Within r2SCAN+rVV10, CaMg2P2 in P-3m1 is found to have an enthalpy of formation of -1.1 eV atom⁻¹.

tetragonal Ba2ZnIn7 intermetallic in P4mm was studied in r2SCAN+rVV10, where its enthalpy of formation equals -0.5 eV atom⁻¹.

Within r2SCAN, tetragonal copper zinc gallium selenide (CuZn2GaSe4) in I-4 is found to have an enthalpy of formation of -0.7 eV atom⁻¹.

Tl4GeS4 in Cc was studied in r2SCAN+rVV10, where its enthalpy of formation equals -0.5 eV atom⁻¹.

orthorhombic Ca2NiRhSn2 intermetallic in Pmc21 was studied in r2SCAN, where its enthalpy of formation equals -0.6 eV atom⁻¹.

orthorhombic K2SiAs2 in Ibam was studied in r2SCAN, where its enthalpy of formation equals -0.6 eV atom⁻¹.

Within r2SCAN+rVV10, tetragonal silver magnesium aluminum selenide (AgMg2AlSe4) in I-42m is found to have an enthalpy of formation of -1.1 eV atom⁻¹.

Within r2SCAN, LiNbO3-type magnesium metastannate is found to have an enthalpy of formation of -2.3 eV atom⁻¹.